At the PBEsol on HSE06 geometries level, Mn on Ga's site next to S on N's site in wurtzite GaN [P63mc] (charge 0, spin 5/2, about Cs symmetry) shows a total spin population on the Ga atoms of 0.19 electrons, a total spin population on the Mn atoms of 4.26 electrons, a total spin population on the N atoms of 0.45 electrons and a total spin population on the S atoms of 0.10 electrons.